derived from perturbation theory for the dielectric response (r2SCAN) gives KScSe2 (R-3m, rhombohedral) a largest principal refractive index of 2.55 and a largest principal Born charge of Sc of 4.40 e.
derived from perturbation theory for the dielectric response (r2SCAN) predicts that F7KSnZr (Cmcm, orthorhombic) has a largest principal refractive index of 1.58 and a largest principal Born charge of Zr of 5.06 e.